First-principles data

crystal; symmetry; case; functional; lowest optical phonon at the zone centre (negative if imaginary) [cm⁻¹]
MgAg2SnS4; P-42m; -; r2SCAN meta-GGA; 30.19
Cd8S6SeTe; R3m; +1% [0001] uniaxial strain; PET-OMAD-S (machine-learned potential); 17.95